Compound & Symmetry & Case & Theory & Result \\
\hline
orthorhombic AuRb & No. 62 & start: r²SCAN & GW (G0W0@r2SCAN) & computed band gap 1.3 eV \\
hexagonal AgBaSb & No. 194 & - & r2SCAN & formation energy -0.9 eV/atom \\